Calculated properties

Crystal; Space group; Case; Functional; Average DOS within approximately ±0.4 eV of the Fermi level [states/eV per atom]
ScHfZr₆; Amm2, no. 38; -; r²SCAN+D3(BJ)-ATM+SOC; 0.872
Lu5Tl3; P63/mcm; neutral O interstitial, 32-atom cell; BEEF-vdW; 0.888